Simulation summary

Compound, Symmetry, System, Theory, Mean electron mass [electron masses]
β-Al2TiO5, Cmcm, +1% uniaxial strain along [001], vdW-DF2, 2.44